formula & case & method & remark & result \\
\hline
interstitial O in amorphous InGaZnO4 of low density (5.24 g/cm³) & at a site where it rests at charge 0 as a peroxide ion, with O bonded to Ga at 1.87 Å, Zn at 2.11 Å, and O bonded to Ga at 1.91 Å, In at 2.54 Å, Fermi level at the conduction band minimum, against ½O2 & r2SCAN meta-GGA & a learned potential made the glass; not checked against measurements, and a related check on crystals missed; a single hole may be bound too weakly; one site in one model; a lower form of another sort isn't counted; the holes would rather be in the valence band & formation energy in charge state -1 0.49 eV \\
interstitial H near the interface of SiO2 on Si(001) under 1.5% biaxial tension & 0.4 Å into the amorphous SiO2 from interface 1, bonded to 1 Si at charge +1, bonded to 1 H at charge -1, Fermi level at the VBM of Si, against H2 molecules & HSE06 hybrid DFT & one site in one model; the defect moves or rebonds away from this site; not converged with the cell's size; its depth differs with its charge; not checked against measurements & defect formation energy in charge state -1 1.92 eV \\
Rh(CH2CCH2) adsorbate on Si-terminated RhSi(011) with the MnP structure (lattice axes b < a < c) & - & r2SCAN+rVV10//rev-vdW-DF2 & the same calculation in rev-vdW-DF2 missed its lab check & formation energy w.r.t. Rh(s) + CH4(g) + H2(g) 3.32 eV \\
SiHOH adsorbate on Mo(110) & - & rev-vdW-DF2 & this method missed its lab check & formation energy (gas-phase references: H2O, SiH4, H2) -2.60 eV \\
SiH2 adsorbed on Ni/Si-terminated NiSi(111) & - & r2SCAN+rVV10//rev-vdW-DF2 & the same calculation in rev-vdW-DF2 missed its lab check & formation energy relative to SiH4(g) and H2(g) -0.79 eV \\
CH2CHCC adsorbate on the mixed molybdenum/nitrogen termination of beta-Mo2N(001) & - & RPBE//rev-vdW-DF2 & the same calculation in rev-vdW-DF2 missed its lab check; the program warned about an electronic state & formation energy relative to CH4(g) and H2(g) 5.19 eV \\
RuCp(CO) adsorbed on Ru(0001) & - & optB88-vdW//rev-vdW-DF2 & the same calculation in rev-vdW-DF2 missed its lab check & ΔE_f [Ru(s), CH4(g), H2O(g), H2(g) reference] 5.65 eV \\
fluorine interstitial (F_i) in a-In-Ga-Zn-O with In:Ga:Zn = 5:1:6 & at a site where it rests at charge -1 as a fluoride ion, with F bonded to Zn at 1.98 Å, Zn at 2.02 Å, Fermi level at the conduction band minimum, against ½F2 & HSE06 hybrid DFT & a learned potential made the glass; not checked against measurements; one site in one model & formation energy in charge state -1 -3.08 eV \\
oxygen interstitial (O_i) in a-In-Ga-Zn-O with In:Ga:Zn = 3:1:2 & at a site where it rests at charge 0 as a peroxide ion, with O bonded to In at 2.15 Å, In at 2.17 Å, and O bonded to Zn at 2.00 Å, In at 2.26 Å, Fermi level at the conduction band minimum, against ½O2 & r2SCAN meta-GGA & a learned potential made the glass; not checked against measurements, and a related check on crystals missed; one site in one model & formation energy in charge state 0 1.01 eV; formation energy in charge state -2 -0.34 eV \\
HCO adsorbed on Rh(111) precovered with 3.0 CH2CHCH2 per nm² & 1.01 nm² cell & optB88-vdW//rev-vdW-DF2 & the same calculation in rev-vdW-DF2 missed its lab check on clean surfaces & formation energy (gas-phase references: CH4, H2O, H2) 1.12 eV \\
interstitial H near the interface between nitrided SiO2 and the polar faces of 4H-SiC & 3.5 Å into the amorphous SiO2 from interface 1, the Si face, (0001), of 4H-SiC against nitrided SiO2, bonded to 1 O at charge +1, bonded to 1 Si at charge -1, Fermi level at the VBM of 4H-SiC, against H2 molecules & r2SCAN meta-GGA & one site in one model; its depth differs with its charge; not checked against measurements & defect formation energy in charge state +1 -0.22 eV \\
BHOC(CH3)(CHC(CH3)(O)) adsorbed on Cu(111) & - & rev-vdW-DF2 & this method missed its lab check; some starts fell apart, so it may be short-lived & formation energy w.r.t. BH3(g) + H2O(g) + CH4(g) + H2(g) 3.92 eV \\
SiH2I adsorbed on the (110) facet of tetragonal-phase MoSi2 terminated by molybdenum and silicon & - & r2SCAN+rVV10//rev-vdW-DF2 & the same calculation in rev-vdW-DF2 missed its lab check; some starts fell apart, so it may be short-lived & formation energy (gas-phase references: SiH4, HI, H2) -2.42 eV \\
SiClF2 adsorbed on Si/Ti-terminated C54-TiSi2(131) (axes a < b < c) & - & optB88-vdW//rev-vdW-DF2 & the same calculation in rev-vdW-DF2 missed its lab check & formation energy w.r.t. HF(g) + SiH4(g) + HCl(g) + H2(g) -5.17 eV \\
BC adsorbate on Ir(111) & - & optB88-vdW//rev-vdW-DF2 & the same calculation in rev-vdW-DF2 missed its lab check & formation energy (gas-phase references: BH3, CH4, H2) 0.50 eV \\
IrH(PF3)2 adsorbed on the Al/Ir termination of IrAl(110) & - & RPBE//rev-vdW-DF2 & the same calculation in rev-vdW-DF2 missed its lab check & ΔE_f [Ir(s), HF(g), PH3(g), H2(g) reference] -3.93 eV \\